First-principles data

We ran DD-RSH-CAM on In on Ce's site in ceria (CeO2) [Fm-3m] (remark: this charge state isn't settled) and found that its shortest In–O bond length, q = +3 is 2.07 Å and its In displacement from the ideal lattice site, charge state +3 is 0.59 Å. When indium replacing zinc (In_{Zn}) in ZnO is calculated with DD-RSH-CAM, the shortest In–O bond length, q = +1 is 2.03 Å and the In displacement from the ideal lattice site, charge state +1 is 0.02 Å. We ran DFT-r2SCAN on indium replacing gallium (In_{Ga}) in alpha-Ga2O3 [R-3c] (remark: this charge state isn't settled) and found that its shortest In–O bond length, q = +1 is 2.03 Å and its In displacement from the ideal lattice site, charge state +1 is 0.13 Å. We ran DFT-HSE06 on indium replacing titanium (In_{Ti}) in anatase (TiO2) (remark: this charge state isn't settled) and found that its shortest In–O bond length, q = +3 is 2.01 Å, its In displacement from the ideal lattice site, charge state +3 is 0.17 Å, its shortest In–O bond length, q = +2 is 2.04 Å, its In displacement from the ideal lattice site, charge state +2 is 0.09 Å, its shortest In–O bond length, q = -1 is 2.07 Å and its In displacement from the ideal lattice site, charge state -1 is 0.00 Å. When In on Zn's site in Zn2SnO4 [P4122] (on the 4a site with 6 O neighbours at a mean 2.13 Å) is calculated with DFT-r2SCAN, the shortest In–O bond length, q = +1 is 2.11 Å and the In displacement from the ideal lattice site, charge state +1 is 0.02 Å. We ran DD-RSH-CAM on indium replacing tungsten (In_{W}) in WO3 [P21/c] (remark: this charge state isn't settled) and found that its shortest In–O bond length, q = +1 is 2.02 Å, its In displacement from the ideal lattice site, charge state +1 is 0.38 Å, its shortest In–O bond length, q = 0 is 2.00 Å, its In displacement from the ideal lattice site, charge state 0 is 0.47 Å, its shortest In–O bond length, q = -2 is 2.05 Å and its In displacement from the ideal lattice site, charge state -2 is 0.20 Å. When indium replacing niobium (In_{Nb}) in rhombohedral LiNbO3 [R3c] is calculated with DFT-r2SCAN, the shortest In–O bond length, q = +4 is 2.02 Å, the In displacement from the ideal lattice site, charge state +4 is 0.47 Å, the shortest In–O bond length, q = +3 is 2.03 Å, the In displacement from the ideal lattice site, charge state +3 is 0.43 Å, the shortest In–O bond length, q = +2 is 2.02 Å and the In displacement from the ideal lattice site, charge state +2 is 0.25 Å. We ran DFT-r2SCAN on indium replacing zirconium (In_{Zr}) in monoclinic ZrO2 [P21/c] (remark: this charge state isn't settled) and found that its shortest In–O bond length, q = +2 is 2.11 Å, its In displacement from the ideal lattice site, charge state +2 is 0.34 Å, its shortest In–O bond length, q = +1 is 2.09 Å and its In displacement from the ideal lattice site, charge state +1 is 0.20 Å.